First-principles data

rev-vdW-DF2 gives CH₃C(CH)OH* → CH₂C(CH)OH* + H* on Rh(111) (remark: this method missed its lab check) an activation barrier relative to the adsorbed reactant of 0.57 eV.
r2SCAN meta-GGA predicts that an O atom (neighbours Ga at 1.86 Å (which has 4 O), Ga at 1.96 Å (5 O), Ga at 2.17 Å (5 O), In at 2.28 Å (7 O)) in amorphous In-Ga oxide (In:Ga = 1:2) (defect-free, quenched sample 1) (remark: not checked against measurements; a learned potential made the glass) has an initial-state O 1s core-level shift (CLS) from the mean O binding energy in the defect-free film of 0.09 eV.
transition-state theory on r2SCAN+rVV10 (no better than guessing on published processes) predicts that the initial uptake of tricarbonyl(2,3-dimethylbutadiene)ruthenium after the inhibitor (dimethylamino)trimethylsilane (100 Pa; a layer with a one-molecule gap in each cell wherever it stays) on clean Ru(0001) compared with amorphous SiO₂ with an OH density of 4.1 nm⁻² (precursor at 10 Pa) (remark: this method missed its lab check on sticking probabilities; first steps on ideal surfaces, not a film's selectivity; one patch of a glass that a learned potential made; the slab has a lower form; this approach missed its lab check on selectivity; uptake on Ru(0001) may be too high; uptake on SiO2 is rough) has a log10 of the relative uptake rate on Ru(0001) versus SiO₂ at 150 °C of 26.7.
CCSD(T)//ωB97X-D3(BJ) predicts that gaseous GeHI (name: iodogermylene) (remark: not checked against measurements; probably a little low, as the bonds to iodine come out too short) has a vertical electron affinity EA_v of 1.35 eV and a vertical detachment energy of the anion of 1.60 eV.
r2SCAN ΔSCF predicts that the point defect Ga_In in monoclinic ZnGaInO₄ (P2/m, no. 10) (Ga and Zn ordered in rows, charge 0, on the In site with 6 O at 2.17 to 2.23 Å, atom: Ga with 6 O at 2.01 to 2.12 Å, part of the defect) (remark: such values missed their lab check, which had only other elements) has a Ga 2p BE shift vs. pristine crystal of 0.02 eV, an initial-state contribution to the Ga 2p core-level shift relative to the perfect crystal of 0.04 eV and a core-hole screening component of the gallium 2p XPS chemical shift vs. the defect-free crystal of -0.02 eV.
TASK on r2SCAN geometries gives InP:S (F-43m, N_S = 3.1×10²⁰ cm⁻³, 1.56% of P sites) (periodic array of neutral dopants, at the undoped r2SCAN+rVV10 lattice, no spin-orbit coupling) (remark: the same calculation in HSE06 missed its lab check) a calculated bandgap shift upon doping, measured between the host-like band edges of -0.051 eV.
harmonic transition-state theory on rev-vdW-DF2 gives the reaction AlH2(CH3CH(CH3)O)* → AlH(CH3CH(CH3)O)* + H* on Al-terminated Al3Ti(110) (remark: this method missed its lab check on barriers) a log10 of the rate constant of the forward reaction in s⁻¹ at 200 °C of 9.8, a log10 of the rate constant of the forward reaction in s⁻¹ at 300 °C of 10.4, a log10 of the rate constant of the forward reaction in s⁻¹ at 400 °C of 10.9, a base-10 logarithm of the per-site reverse rate constant in s⁻¹ at 300 °C and unit coverages of 10.4 and a base-10 logarithm of the reactive sticking coefficient at 300 °C of 0.0.
PBEsol on HSE06 geometries predicts that an O vacancy (charge +2; 2.0 Å into the amorphous Al2O3 from the interface; nearest its centre are In at 2.5 Å, Al at 2.5 Å and O at 2.5 Å) in a stack of amorphous Al2O3 on amorphous InGaZnO4 (remark: atoms' shifts narrowly missed their lab check; one small model of the interface; includes a wider rearrangement of the stack) has an initial-state contribution to the defect-induced O 1s binding-energy shift ΔEB of an individual atom 2.8 Å from the defect center (algebraically higher of 2 distinct shifts at that distance) of 0.65 eV, a change in initial-state O 1s binding energy caused by the defect at one atom 2.9 Å from its centre of 0.44 eV, a change in initial-state Al 2p binding energy caused by the defect at one atom 3.0 Å from its centre of 0.59 eV, a change in initial-state O 1s binding energy caused by the defect at one atom 3.0 Å from its centre of 0.37 eV, a defect-induced O 1s BE shift without final-state effects (one atom 3.1 Å from the defect center, 3rd highest signed value of the 3 site types there) of 0.26 eV and a defect-induced initial-state O 1s binding-energy shift for one atom 3.1 Å from the defect center (2nd highest value among 3 site types at that distance) of 0.44 eV.
RPBE//r2SCAN+rVV10 predicts that the reaction SiMe3(NHSiMe3) → C6H18NSi2* + H* (by C-H scission, with the H going to the surface's N; SiMe3(NHSiMe3) = hexamethyldisilazane) on bare TiN(100) (1.16 nm² cell) (remark: not checked against measurements) has a ΔEr for forming the adsorbed products from the non-interacting reactants of 2.11 eV.
r2SCAN meta-GGA predicts that an O atom (bonded to 1 Ga and 2 Zn; to 1 Ga and 3 Zn without the defect; 3.04 Å from the defect) at interstitial H (charge -1; as H on metal; nearest metals Zn at 1.7 Å, Zn at 2.0 Å, Zn at 2.2 Å, Zn at 3.0 Å and Ga at 3.2 Å) in amorphous Ga-Zn-O with Ga:Zn = 1:5 (remark: not checked against measurements; a learned potential made the glass; usually not the lowest form at this charge; without the cell's charged background, about 0.2 eV higher per unit of positive charge; with the core hole its sign may differ) has an initial-state O 1s core-level shift (CLS) from the mean O binding energy in the defect-free film of -0.29 eV and an initial-state oxygen 1s core-electron binding energy minus that of the same atom without the defect of -0.42 eV.
rev-vdW-DF2 gives Ru(C6H6)(chd) adsorbed on Ru(0001) precovered with 5.0 O per nm² (1.59 nm² cell, chd: 1,3-cyclohexadiene) a nearest-neighbour C_ads–Ru_surf distance of 2.30 Å, a longest ruthenium-carbon bond length in the adsorbate of 2.30 Å and a longest C–C bond in the adsorbed species of 1.54 Å.
ωB97M-V without VV10//ωB97X-D3(BJ) gives gaseous SnMe3Br (name: bromotrimethyltin) a permanent electric dipole moment of 3.26 D.
r2SCAN meta-GGA gives an In atom (bonded to 6 O; 3.40 Å from the defect) at an O vacancy holding two H (charge 0; as two H on metals; the missing O was bonded to 4 In; nearest metals In at 2.3 Å, In at 2.6 Å, In at 2.6 Å, In at 2.8 Å and Zn at 3.0 Å) in amorphous In-Zn-O with In:Zn = 1:2 (remark: such values missed their lab check, which had only other elements; a learned potential made the glass) a ¹¹⁵In quadrupole coupling C_Q (eQV_zz/h) of 287 MHz and a quadrupolar asymmetry of 0.05.
RPBE//rev-vdW-DF2 gives the reaction Mo((CH3)3CN)2(HN(CH3)2)(NH2)* → Mo((CH3)3CN)2(NH2)* + HN(CH3)2* on Mo/N-terminated β-Mo2N(001) (remark: this method puts whole depositions too far uphill; the program warned about an electronic state) a reaction energy for separately adsorbed reactants and products of -0.73 eV.
r2SCAN with semicore states predicts that an In atom (bonded to 5 O at 2.06 to 2.23 Å) in amorphous In-Ga-Zn oxide (In:Ga:Zn = 1:3:2) (defect-free, quenched sample 3) (remark: such values missed their lab check, which had only other elements; a learned potential made the glass; the sign means little, as η is near 1) has a ¹¹⁵In quadrupole coupling C_Q (eQV_zz/h) of -272 MHz.
RPBE//r2SCAN+rVV10 gives H2 adsorbed on bare Co(0001) (0.84 nm² cell) (remark: not checked against measurements) an adsorption energy for molecular (undissociated) adsorption, negative if favourable of -0.01 eV.
CCSD(T)//ωB97X-D3(BJ) predicts that the formation of the SiCl₃⁺/NH₂⁻ ion pair in electron collisions with free SiCl₃(NH₂) molecules (remark: not checked against measurements) has an Eth (thermochemical, 0 K) of 11.82 eV.
r2SCAN+rVV10 predicts that ZrCp(NMe2)3 adsorbed on fluorinated monoclinic HfO2(001), with 7.6 bridging F per nm² (coverage 0.95 per nm², intact) (remark: one of several forms of this termination; the surface is metastable, as it has a lower form) has a surface deformation energy of 1.50 eV, a distortion energy of the adsorbate, E_dist,ads of 3.32 eV, an adsorbate-surface interaction energy E_int at the adsorbed geometry of -7.34 eV and an E_ads,nl (nonlocal dispersion part of the adsorption energy) of -1.20 eV.
r2SCAN meta-GGA predicts that a substitutional fluorine impurity (F_O) in amorphous In-Ga-Zn-O of composition In:Ga:Zn = 3:2:1 (charge +1, as a fluoride ion, with F bonded to Ga at 1.93 Å, Zn at 2.11 Å, In at 2.33 Å) (remark: a learned potential made the glass) has a maximum harmonic wavenumber ν̃_max of the defect atoms, host held fixed of 414 cm-1 and a net atomic charge of that F from Bader analysis of -0.80 e.
ωB97X-D3(BJ) predicts that gaseous C2H2⁺ (doublet, cation of: acetylene) has a ZPVE of 0.717 eV, a minimum harmonic frequency ω_min of 676 cm-1 and a highest harmonic vibrational frequency of 3372 cm-1.
ωB97M-V//r2SCAN+rVV10 predicts that bis(ethylcyclopentadienyl)ruthenium adsorbed on a full inhibitor layer of bis(dimethylamino)dimethylsilane (bound by SiMe2(NMe2)2 + 2 H* → SiC4H13N* + C2H7N; 2.0 per nm²) on amorphous WO₃ slab with a surface OH density of 4.1 per nm², modeling the native oxide on tungsten (1.46 nm² cell) (remark: not checked against measurements; one patch of a glass that a learned potential made) has an adsorption energy for molecular (undissociated) adsorption, negative if favourable of -0.96 eV.
DFT (PBEsol) gives the band of the Si-Si stretch of SiH2 bonded to C and Si (mixed with the motion of the slab's own bonds; one mode per cell) at the reacting site after the step SiH3CH3(g) → SiH2CH3* + H* (at an adatom and the nearest rest atom (bare Si and bare Si)) on clean Si(111)-2×2 with adatoms (1.5 nm² cell) (remark: the product may have lower forms) an average bond length for the stretching mode of 2.354 Å.
r2SCAN meta-GGA predicts that [1-210](10-13) STGB of hcp Zr (remark: r2SCAN puts another bulk phase lower) has a largest interstitial site radius, taken to the nearest atomic centre rather than the atom's surface of 2.25 Å.
r2SCAN meta-GGA predicts that wurtzite-type AlN doped with beryllium on 2.08% of the cation sites and oxygen on 2.08% of the anion sites (stress-free, one quasi-random Al47BeN47O cell, single domain) (remark: the same calculation in r2SCAN+rVV10 missed its lab check) has a piezoelectric strain coefficient d33 of 4.9 pm/V, a piezoelectric strain coefficient d31 of -2.0 pm/V, a piezoelectric strain coefficient d15 of -2.3 pm/V and a substrate-clamped piezoelectric response d33,f along c of 3.86 pm/V.